Q: What does transition-state theory on rev-vdW-DF2//r2SCAN+rVV10 give for the reaction O-[C3H9Si]* + MoOCl4 → O-MoCl4(O[C3H9Si])* at a full inhibitor layer of (dimethylamino)trimethylsilane (bound by SiMe3(NMe2) + H* → SiC3H9* + C2H7N; 2.8 per nm²) on a-SiO$_{2}$ with a surface OH coverage of 4.1 per nm² (supercell area 1.45 nm², p$_{gas}$ = 10 Pa) (remark: not checked against measurements; one patch of a glass that a learned potential made; the product can fall back, so it assumes a further step that takes 1 s; the slab has a lower form; with estimated vibrations)?
A: The log10 of the net rate per site in s⁻¹ at 250 °C, ignoring competing reactions is -16.1, the log10 of the net rate per site in s⁻¹ at 400 °C, ignoring competing reactions is -14.6 and the log10 of the net rate per site in s⁻¹ at 550 °C, ignoring competing reactions is -14.5.